Simulation summary

[DD-r²SCAN] 4H-silicon carbide, substitutional vanadium on the Si site, quasi-cubic Si site, spin moment 1 μB in charge state 0 and 2 μB in charge state -1 (remark: such barriers missed their lab check, and real ones can be far lower): classical electron trapping barrier from configuration-coordinate potential energy curves, defect charge 0 before capture = 0.84 eV, nonradiative electron capture barrier in the Marcus approximation, charge state 0 before capture = 0.77 eV, classical hole capture barrier at charge -1 from the configuration coordinate diagram = 2.04 eV, Marcus barrier for valence-band hole capture by the -1 charge state = 1.79 eV
[harmonic transition-state theory on optB88-vdW//rev-vdW-DF2] CH₃ transfer from adsorbed Si(CH₃)(OC(CH₃)(CHC(CH₃)(O))) to the Co(0001) surface leaving adsorbed SiOC(CH₃)(CHC(CH₃)(O)) (remark: the same calculation in rev-vdW-DF2 missed its lab check on barriers): log10 of the forward rate coefficient in s⁻¹ at 200 °C = -5.0, log10 of the forward rate coefficient in s⁻¹ at 300 °C = -1.9, log10 of the forward rate coefficient in s⁻¹ at 400 °C = 0.4, lg(k_rev/s⁻¹) at 300 °C, site-normalised, unit coverages = 4.1
[transition-state theory on ωB97M-V//r²SCAN+rVV10] a-Si₂N₂O surface with 1.7 NH₂ nm⁻², 3.4 OH nm⁻² and 3.4 NH nm⁻², reaction N-H* + HfCl4 → N-HfCl3* + HCl, A = 1.18 nm², P = 10 Pa (remark: r2SCAN+rVV10 missed its lab check on sticking probabilities; a lower path may exist; includes a surface proton's move; its edge-sharing tetrahedra may be unusually reactive; one patch of a glass that a learned potential made; the slab has a lower form; with estimated vibrations): log10 of the forward rate constant from the adsorbed state (s⁻¹) at 250 °C = -3.4
[r²SCAN] monoclinic hafnium oxide, (Si(Hf) + Fᵢ) complex, charge -1, C1 symmetry, local vibrational mode: the highest of 4, shared by the defect's Si and F (remark: its lab check passed, but had no case like this): harmonic frequency = 1083 cm^-1, harmonic frequency with the defect's ²⁸Si replaced by ³⁰Si = 1066 cm^-1, ω_harm (¹⁶O→¹⁸O, one O at 1.60 Å from defect Si) = 1077 cm^-1